Simulation summary

Ni-for-Pt substitution in a freestanding 1T-phase PtS$_2$ monolayer
functional: DFT-HSE06
remark: such sites, shapes and spins missed their lab check
distance from the Ni atom to its nearest neighbour, S (charge +1): 2.28 Å
Bader charge of the Ni atom (charge +1): 0.72 e
net spin moment (charge 0): 0.0 μB
distance from the Ni atom to its nearest neighbour, S (charge 0): 2.28 Å
Bader charge of the Ni atom (charge 0): 0.73 e
net spin moment (charge -1): 1 μB

2H-MoS2 (P63/mmc), Ni on Mo's site
functional: DFT-HSE06
distance from the Ni atom to its nearest neighbour, S (charge 0): 2.18 Å
displacement of the Ni atom from the lattice site (charge 0): 0.56 Å
distance from the Ni atom to its nearest neighbour, S (charge -1): 2.37 Å
displacement of the Ni atom from the lattice site (charge -1): 0.04 Å
distance from the Ni atom to its nearest neighbour, S (charge -2): 2.18 Å
displacement of the Ni atom from the lattice site (charge -2): 0.61 Å